triclinic Ti$_{4}$Sc$_{7}$N$_{12}$ (No. 2), species: N2, start: crystal | DFT (r2SCAN) | weight fraction released as N$_{2}$ in the first step: 1.0 %